Relaxed structures from a DFT study of Ga on P's site at the In core of the 30° Shockley partial in InP (F-43m)

They can include metastable forms and reference structures, such as a clean host or a free molecule. Learned potentials proposed many of the starting structures, and made any amorphous part.

The defect in the dipole's cell (GaIn288P287), relaxed in r2SCAN:
576
Lattice="22.3452 -20.4671 0.9988 21.172 20.4671 -0.9253 0 0 16.707" pbc="T T T"
P 13.005 9.79 -0.38
In 27.552 7.199 -0.273
P 27.512 9.758 -0.263
In 15.432 10.641 -0.26
In 29.905 10.632 -0.346
P 17.889 6.395 -0.222
P 25.141 6.365 -0.205
In 20.31 7.231 -0.193
P 20.28 9.785 -0.201
In 22.695 10.627 -0.203
P 15.465 13.202 -0.234
P 22.698 13.183 -0.158
In 17.893 14.045 -0.158
In 25.104 14.031 -0.197
P 17.997 16.6 -0.051
P 25.135 16.587 -0.11
In 15.855 0.449 0.034
In 20.413 17.47 -0.041
P 13.52 -0.477 0.141
In 27.961 -3.006 0.246
In 13.543 -3.033 0.295
P 30.52 -7.241 0.406
In 11.17 -6.572 0.485
P 11.224 -4.056 0.496
P 33.028 -3.814 0.459
P 8.733 -7.293 0.62
In 32.965 -6.392 0.55
In 6.349 -3.009 0.742
In 35.477 -2.917 0.865
P 6.401 -0.445 0.878
In 4.068 0.468 1
P 42.988 -0.439 1.111
In 40.598 0.431 1.182
P 35.646 -0.383 1.271
P 4.412 3.003 1.251
In 6.862 3.833 1.312
P 6.922 6.388 1.43
In 35.931 3.901 1.526
P 9.979 -0.64 1.634
P 35.966 6.449 1.56
In 9.359 7.204 1.629
P 11.893 2.925 1.725
P 33.529 3.124 1.674
In 31.146 7.268 1.687
P 31.126 9.816 1.724
In 11.799 10.654 1.699
In 28.849 3.767 1.827
P 28.771 6.339 1.795
P 14.242 6.388 1.78
P 16.65 9.793 1.839
In 26.309 10.617 1.831
P 31.291 -0.478 1.935
P 26.433 2.954 1.929
In 14.302 3.832 1.852
P 21.519 6.379 1.902
In 16.667 7.235 1.86
In 23.933 7.219 1.883
P 23.9 9.775 1.882
In 19.072 10.634 1.89
P 19.092 13.191 1.934
P 26.303 13.174 1.876
In 21.508 14.042 1.943
In 26.582 0.402 2.037
P 19.177 2.982 1.953
In 21.591 3.824 1.959
P 21.583 16.599 2.043
In 23.99 17.465 2.009
P 24.175 -0.444 2.091
In 12.245 0.414 2.146
In 19.338 0.432 2.129
P 16.937 -0.419 2.187
P 19.542 -17.476 2.302
In 21.947 -16.616 2.255
P 22.007 -14.058 2.339
In 24.422 -13.21 2.347
In 21.978 -6.392 2.347
P 21.91 -3.837 2.263
In 17.09 -2.974 2.3
In 24.322 -2.994 2.269
In 33.527 0.658 2.317
In 17.198 -13.188 2.4
P 24.439 -10.651 2.378
P 17.193 -10.634 2.429
In 19.601 -9.791 2.381
In 26.86 -9.81 2.426
P 26.847 -7.25 2.393
P 19.568 -7.235 2.363
In 14.742 -6.404 2.449
P 14.699 -3.846 2.41
P 29.228 -3.848 2.351
In 31.65 -2.962 2.425
In 29.272 -6.406 2.472
In 9.962 -3.105 2.479
P 31.725 -10.689 2.578
In 12.368 -9.826 2.564
P 12.349 -7.275 2.609
P 34.176 -7.244 2.665
In 7.53 -6.442 2.717
P 7.561 -3.89 2.779
In 7.832 0.429 2.808
In 36.607 -6.4 2.851
P 36.678 -3.84 2.947
In 39.125 -3.005 3.034
P 2.99 -0.442 3.109
P 39.384 -0.455 3.243
In 0.604 0.437 3.171
In 36.991 0.376 3.352
P 8.139 2.93 3.384
P 37.106 2.962 3.569
P 10.585 6.313 3.741
In 34.769 7.273 3.664
In 10.594 3.729 3.754
In 32.383 3.982 3.788
P 32.343 6.51 3.785
P 13.006 9.786 3.81
In 29.923 10.647 3.824
P 30.039 2.958 3.929
In 13.001 7.216 3.855
In 27.561 7.216 3.883
P 27.525 9.775 3.904
In 15.431 10.642 3.922
In 30.118 0.382 4.048
P 15.521 2.983 3.982
In 17.951 3.826 4.03
In 25.22 3.816 4.011
P 17.883 6.383 3.962
P 25.152 6.372 3.963
In 20.305 7.224 3.989
P 20.282 9.782 3.98
In 22.698 10.629 3.977
P 15.456 13.204 3.956
P 22.713 13.188 4.022
In 17.883 14.044 4.027
In 25.124 14.043 3.981
P 22.814 2.971 4.05
P 17.957 16.601 4.128
P 25.201 16.606 4.067
In 20.376 17.465 4.135
P 27.728 -0.457 4.167
P 20.575 -0.433 4.2
In 15.656 0.436 4.242
In 22.97 0.42 4.17
P 23.141 -17.472 4.341
In 25.559 -16.61 4.347
In 20.702 -2.985 4.343
In 18.324 -16.624 4.397
P 25.63 -14.053 4.44
In 20.796 -13.207 4.433
P 23.197 -7.242 4.439
P 18.302 -3.836 4.381
P 25.55 -3.847 4.371
In 27.971 -2.998 4.408
P 13.218 -0.431 4.373
P 18.388 -14.061 4.474
In 28.054 -13.207 4.509
P 20.806 -10.646 4.466
P 28.088 -10.645 4.526
In 15.993 -9.796 4.528
In 23.22 -9.8 4.462
P 15.964 -7.245 4.521
In 18.364 -6.39 4.453
In 25.617 -6.403 4.468
P 33.003 -3.738 4.54
In 13.471 -2.983 4.478
P 13.594 -10.652 4.622
In 30.517 -9.795 4.644
P 30.529 -7.223 4.582
In 11.108 -6.362 4.67
In 32.95 -6.318 4.703
P 11.055 -3.769 4.69
P 8.729 -7.265 4.795
In 6.441 -3.002 4.911
In 35.467 -2.965 5.037
P 6.751 -0.442 5.002
In 4.308 0.428 5.142
In 33.59 0.653 5.115
P 42.895 -0.442 5.296
In 40.505 0.431 5.375
P 4.454 2.983 5.417
P 35.84 -0.464 5.479
In 6.889 3.821 5.469
P 6.934 6.383 5.592
In 35.955 3.896 5.671
P 35.975 6.446 5.737
P 33.567 3.103 5.847
In 9.363 7.216 5.797
P 11.842 2.895 5.934
In 31.139 7.293 5.891
P 31.124 9.837 5.908
In 11.79 10.689 5.871
In 14.27 3.814 6.048
In 28.805 3.842 5.985
P 14.222 6.382 5.976
P 28.753 6.396 5.977
In 16.654 7.228 6.04
P 16.64 9.789 6.023
In 26.314 10.604 6.007
P 31.451 -0.379 6.124
P 19.19 2.981 6.128
P 26.414 2.97 6.106
In 21.605 3.821 6.136
P 21.528 6.376 6.078
In 23.943 7.214 6.057
P 23.903 9.77 6.058
In 19.066 10.63 6.068
P 19.086 13.188 6.113
P 26.3 13.161 6.058
In 21.505 14.042 6.116
In 26.524 0.416 6.238
P 21.585 16.6 6.199
In 23.993 17.475 6.162
P 16.965 -0.429 6.284
P 24.135 -0.445 6.283
In 19.361 0.431 6.266
In 21.929 -16.613 6.432
P 21.904 -3.839 6.443
In 24.313 -2.994 6.437
P 19.521 -17.477 6.475
P 22.001 -14.054 6.516
In 24.415 -13.197 6.524
P 19.569 -7.235 6.545
In 21.98 -6.393 6.523
P 14.703 -3.852 6.538
P 29.249 -3.811 6.512
In 17.093 -2.982 6.458
In 31.673 -2.898 6.538
In 17.204 -13.186 6.574
P 17.196 -10.632 6.612
P 24.441 -10.639 6.553
In 19.603 -9.79 6.559
In 26.864 -9.794 6.604
P 26.858 -7.234 6.567
In 14.75 -6.408 6.608
In 29.282 -6.372 6.645
In 12.103 0.409 6.569
In 12.368 -9.821 6.701
P 12.353 -7.273 6.699
P 31.726 -10.678 6.752
P 34.153 -7.206 6.828
In 7.526 -6.459 6.906
In 9.927 -3.103 6.92
In 36.591 -6.392 7.042
P 7.531 -3.911 7.002
P 36.653 -3.837 7.145
In 39.093 -2.989 7.218
P 3.02 -0.429 7.192
In 7.689 0.451 7.236
In 0.625 0.438 7.279
P 39.322 -0.436 7.462
In 36.93 0.458 7.595
P 8.097 2.971 7.586
P 9.936 -0.629 7.746
P 37.106 3.014 7.752
In 34.759 7.288 7.834
In 32.37 3.9 7.94
P 10.575 6.338 7.919
In 10.564 3.758 7.95
P 32.354 6.455 7.952
In 12.986 7.261 8.04
P 12.979 9.845 8.007
In 29.907 10.634 8.011
In 30.142 0.499 8.125
P 29.989 3.035 8.083
P 17.894 6.396 8.135
In 27.552 7.206 8.088
P 27.514 9.764 8.093
In 15.421 10.653 8.104
P 15.439 13.214 8.147
P 15.555 2.986 8.151
P 22.812 2.967 8.237
In 17.97 3.844 8.2
In 25.221 3.813 8.203
P 25.144 6.368 8.15
In 20.316 7.229 8.163
P 20.284 9.784 8.156
In 22.699 10.625 8.152
P 22.699 13.181 8.197
In 17.874 14.05 8.203
In 25.107 14.027 8.156
P 25.137 16.584 8.243
P 27.766 -0.43 8.305
P 17.978 16.605 8.283
In 20.4 17.471 8.302
P 20.531 -0.429 8.391
In 22.938 0.413 8.367
In 15.858 0.451 8.391
P 23.148 -17.472 8.503
In 25.568 -16.611 8.503
P 25.542 -3.839 8.534
In 20.693 -2.981 8.523
P 13.523 -0.474 8.497
In 18.336 -16.614 8.579
P 25.634 -14.054 8.604
In 20.798 -13.203 8.612
P 20.811 -10.645 8.642
In 23.224 -9.797 8.64
P 23.201 -7.241 8.613
In 18.354 -6.385 8.63
In 25.617 -6.394 8.638
P 18.286 -3.828 8.561
In 27.954 -2.977 8.55
P 18.392 -14.054 8.652
In 28.061 -13.215 8.675
P 28.088 -10.65 8.699
In 15.979 -9.791 8.705
P 15.947 -7.234 8.702
P 32.97 -3.709 8.661
In 13.545 -3.031 8.651
P 13.569 -10.624 8.797
In 30.511 -9.785 8.818
P 30.523 -7.214 8.756
In 11.172 -6.569 8.841
In 32.936 -6.277 8.88
P 11.226 -4.052 8.852
P 8.735 -7.29 8.976
In 6.351 -3.008 9.095
In 35.418 -2.918 9.222
P 6.402 -0.444 9.23
In 4.069 0.47 9.352
P 42.981 -0.439 9.453
In 40.59 0.43 9.516
P 35.649 -0.386 9.63
P 4.415 3.005 9.604
In 6.865 3.84 9.665
P 6.926 6.398 9.782
In 35.929 3.899 9.855
P 35.967 6.448 9.904
P 9.981 -0.637 9.989
P 33.531 3.12 10.027
In 9.363 7.226 9.981
P 11.894 2.93 10.078
P 14.242 6.4 10.13
In 31.148 7.274 10.051
P 31.128 9.822 10.083
In 11.76 10.781 10.077
P 31.245 -0.394 10.205
In 14.301 3.841 10.204
In 28.833 3.807 10.224
P 28.765 6.371 10.172
In 16.668 7.242 10.214
In 23.938 7.218 10.241
P 16.648 9.799 10.194
P 23.904 9.775 10.237
In 19.071 10.64 10.242
In 26.313 10.616 10.19
P 26.305 13.174 10.231
P 19.183 2.98 10.308
P 26.429 2.964 10.296
In 21.598 3.822 10.316
P 21.524 6.377 10.257
P 19.087 13.197 10.287
In 21.504 14.045 10.294
In 26.577 0.409 10.401
P 21.574 16.603 10.388
In 23.984 17.466 10.357
P 16.943 -0.422 10.541
P 24.173 -0.443 10.453
In 12.246 0.417 10.5
In 19.344 0.43 10.486
P 19.539 -17.476 10.647
In 21.944 -16.616 10.604
P 21.918 -3.836 10.616
P 29.192 -3.827 10.649
In 24.332 -2.995 10.618
In 31.59 -2.878 10.643
In 33.512 0.641 10.639
P 22.005 -14.058 10.691
In 17.198 -13.188 10.749
In 24.42 -13.21 10.699
P 24.436 -10.651 10.729
In 19.603 -9.791 10.731
P 19.572 -7.235 10.713
P 26.838 -7.247 10.739
In 21.983 -6.391 10.694
In 17.095 -2.976 10.655
P 17.195 -10.634 10.78
In 26.856 -9.805 10.776
In 14.745 -6.403 10.804
In 29.256 -6.38 10.814
P 14.703 -3.845 10.765
In 9.963 -3.103 10.834
P 31.722 -10.662 10.931
In 12.37 -9.823 10.92
P 12.351 -7.272 10.965
P 34.081 -7.07 11.086
In 7.531 -6.441 11.072
P 7.562 -3.889 11.133
In 36.564 -6.351 11.223
In 7.831 0.432 11.161
P 36.667 -3.802 11.308
In 39.115 -2.997 11.373
P 2.985 -0.441 11.458
In 0.596 0.435 11.518
P 39.405 -0.449 11.588
In 37.029 0.416 11.674
P 8.139 2.933 11.736
P 37.114 2.991 11.904
In 34.771 7.262 12.015
In 10.594 3.735 12.104
In 32.389 3.961 12.148
P 10.584 6.321 12.09
P 32.346 6.493 12.142
P 12.996 9.817 12.142
In 12.995 7.238 12.195
In 29.923 10.648 12.182
P 30.049 2.929 12.296
P 15.523 2.979 12.328
P 17.885 6.381 12.311
P 25.152 6.372 12.326
In 20.306 7.226 12.34
In 27.56 7.22 12.263
P 20.284 9.783 12.329
P 27.524 9.778 12.27
In 22.699 10.632 12.329
In 15.425 10.659 12.272
P 15.446 13.22 12.302
In 25.124 14.046 12.333
In 30.149 0.337 12.382
P 22.815 2.969 12.411
In 17.951 3.824 12.381
In 25.22 3.815 12.378
P 22.714 13.191 12.371
In 17.874 14.055 12.377
P 25.196 16.609 12.417
P 27.743 -0.459 12.528
In 22.974 0.417 12.532
P 17.953 16.612 12.475
In 20.373 17.467 12.484
P 20.578 -0.436 12.559
In 15.657 0.433 12.591
P 23.135 -17.474 12.691
In 18.332 -16.613 12.744
In 25.553 -16.616 12.698
P 25.556 -3.85 12.727
P 18.309 -3.838 12.736
Ga 33.081 -3.388 12.721
In 20.71 -2.988 12.699
In 27.98 -3.002 12.73
P 13.219 -0.432 12.725
P 18.39 -14.053 12.825
P 25.623 -14.061 12.792
In 20.797 -13.203 12.785
P 20.804 -10.644 12.819
In 23.218 -9.8 12.814
P 23.191 -7.243 12.792
In 18.367 -6.393 12.805
In 25.61 -6.406 12.815
In 13.471 -2.984 12.831
In 28.046 -13.217 12.861
P 28.069 -10.66 12.879
In 15.994 -9.8 12.881
P 15.966 -7.248 12.874
P 30.466 -7.248 12.936
P 13.596 -10.661 12.975
In 30.494 -9.812 13
In 11.109 -6.363 13.026
P 11.056 -3.77 13.045
P 8.73 -7.264 13.151
In 32.79 -6.152 13.204
In 6.438 -3.001 13.263
P 6.747 -0.441 13.354
In 33.652 0.587 13.437
In 35.52 -2.844 13.462
In 4.302 0.426 13.493
P 42.897 -0.44 13.65
In 40.509 0.437 13.73
P 35.959 -0.363 13.846
P 4.45 2.981 13.769
In 6.886 3.817 13.823
P 6.932 6.379 13.944
In 35.95 3.872 14.023
P 35.97 6.427 14.089
P 33.567 3.046 14.196
In 9.362 7.209 14.151
In 31.14 7.281 14.244
In 11.791 10.679 14.221
P 11.84 2.893 14.284
P 14.225 6.373 14.305
P 28.762 6.359 14.341
P 31.124 9.826 14.262
P 31.551 -0.619 14.394
In 14.27 3.807 14.389
In 28.828 3.794 14.359
P 21.524 6.376 14.432
In 16.653 7.227 14.386
In 23.937 7.217 14.413
P 16.644 9.788 14.362
P 23.9 9.772 14.412
In 19.067 10.633 14.415
In 26.309 10.611 14.366
P 26.297 13.166 14.413
P 19.186 2.979 14.481
P 26.422 2.957 14.469
In 21.599 3.822 14.49
P 19.092 13.191 14.454
In 21.508 14.045 14.465
In 23.99 17.476 14.514
P 16.963 -0.432 14.636
P 24.148 -0.449 14.644
In 19.358 0.429 14.619
In 26.542 0.402 14.601
P 21.582 16.603 14.552
P 19.517 -17.471 14.828
In 21.927 -16.616 14.785
P 21.913 -3.84 14.802
In 17.093 -2.985 14.81
In 24.327 -2.999 14.797
P 21.996 -14.058 14.869
In 17.198 -13.194 14.928
In 24.408 -13.207 14.878
P 24.426 -10.652 14.908
In 19.6 -9.793 14.913
P 26.812 -7.264 14.929
P 19.567 -7.237 14.9
In 21.979 -6.395 14.878
P 14.703 -3.857 14.89
P 29.191 -3.877 14.882
In 12.102 0.407 14.92
P 17.193 -10.638 14.966
In 26.847 -9.82 14.96
In 14.749 -6.412 14.961
In 29.231 -6.44 15.008
P 31.724 -10.685 15.103
In 12.369 -9.831 15.055
P 12.353 -7.281 15.053
In 31.638 -3.167 15.097
P 34.154 -7.219 15.17
In 7.524 -6.457 15.259
In 9.925 -3.104 15.273
In 36.585 -6.378 15.39
P 7.528 -3.909 15.354
P 36.708 -3.821 15.512
P 3.017 -0.429 15.547
In 39.131 -2.981 15.591
In 0.622 0.437 15.636
In 7.685 0.447 15.588
P 39.349 -0.429 15.832
P 8.093 2.965 15.939
In 36.976 0.51 15.985
P 9.934 -0.63 16.098
P 37.117 3.053 16.125
In 34.756 7.269 16.187
In 10.561 3.748 16.302
In 32.375 3.871 16.28
P 10.575 6.325 16.271
P 32.351 6.429 16.301
P 30.033 2.892 16.421
In 12.997 7.22 16.378
In 30.233 0.314 16.465
P 15.55 2.984 16.5
P 22.808 2.966 16.589
In 17.964 3.843 16.551
In 25.217 3.81 16.552
P 27.8 -0.465 16.662
P 20.528 -0.43 16.743
In 22.935 0.412 16.718
P 23.144 -17.474 16.858
In 18.349 -16.601 16.939
In 25.565 -16.616 16.857
P 25.546 -3.853 16.906
P 18.283 -3.83 16.915
In 20.691 -2.983 16.876
P 25.63 -14.059 16.958
P 18.395 -14.045 17.009
In 20.801 -13.2 16.967
In 28.059 -13.227 17.029
P 20.808 -10.643 16.998
In 23.22 -9.801 16.997
P 23.19 -7.245 16.974
In 18.351 -6.388 16.985
In 25.606 -6.408 17.007
P 28.083 -10.663 17.054
In 15.975 -9.797 17.059
P 15.944 -7.239 17.056
P 13.567 -10.639 17.151
In 30.51 -9.812 17.174
